[GGA-PBE] InAlN₂ (indium aluminum nitride) (P3m1, No. 156): orientationally averaged effective hole mass (harmonic average) = 0.439 m_e
[GGA-PBEsol] HfSi2O6 (C2): orientationally averaged effective hole mass (harmonic average) = 3.709 m_e
[GGA-PBE] VTaO₄ (vanadium tantalum oxide) (Cmc2₁, No. 36) (remark: doubtful): orientationally averaged effective hole mass (harmonic average) = 3.082 m_e
[r²SCAN] SnO2 (Fd-3m) (remark: doubtful): orientationally averaged effective hole mass (harmonic average) = 3.175 m_e
[GGA-PBE] CsPbSnI₅ (cesium lead tin iodide) (Fmmm, No. 69): orientationally averaged effective hole mass (harmonic average) = 1.875 m_e
[optB88-vdW] AgBiCl₄ (silver bismuth chloride) (C2/m, No. 12) (remark: doubtful): orientationally averaged effective hole mass (harmonic average) = 1.906 m_e
[r²SCAN] CdSc₂Te₄ (cadmium scandium telluride) (I4̄, No. 82): orientationally averaged effective hole mass (harmonic average) = 2.246 m_e
[LAK] Cd₄Zn₂SSe₅ (P3m1, No. 156), under biaxial strain of -1.5% in the (0001) plane: orientationally averaged effective hole mass (harmonic average) = 0.432 m_e